DFT results

## amorphous HfO₂ film surface with an areal OH density of 6.7/nm², reaction [C6H6N]* + HfCpCl3 → Cl* + [C6H6N]Hf(C5H5)Cl2 (HfCpCl3 = trichloro(cyclopentadienyl)hafnium) at a full inhibitor layer of aniline (bound by aniline + OH* → C6H6N* + H2O; 4.2 per nm²), less one molecule per cell,, 1.19 nm² cell, gas at 10 Pa
transition-state theory on HSE06-D3(BJ)//r2SCAN+rVV10 results
remark: not checked against measurements; from a constrained structure, not a true saddle; one patch of a glass that a learned potential made; with estimated vibrations
log10 of the net rate per site in s⁻¹ at 150 °C, ignoring competing reactions: -2.6
log10 of the net rate per site in s⁻¹ at 250 °C, ignoring competing reactions: -2.5
log10 of the net rate per site in s⁻¹ at 350 °C, ignoring competing reactions: -2.4